Calculated properties

normal Hf–O bond near the HfO₂/GaAs interface on the (110) face, 1.8 Å into the amorphous HfO2 from interface 1, the upper (110) face of GaAs against HfO2, total charge 0, reaction: Hf-O + H2 → Hf-H + H-O by HSE06 hybrid DFT (remark: one path at one site in one model; the reactants have a lower arrangement; not checked against measurements) → energy of the initial state relative to the neutral site alone and H2 in the gas 0.61 eV